Computed values

Ti4AsSiN2 [P-6m2], on the lattice of Ti4AuSiN2 / DFT (r2SCAN) / mean distance to the nearest neighbour 2.257 Å / mean distance from the As site to its 12 nearest neighbours 2.842 Å